Compound	Space group	Functional	γ_surf [J m-2]
HgHf₂(105)	I4/mmm	r2SCAN+rVV10	1.96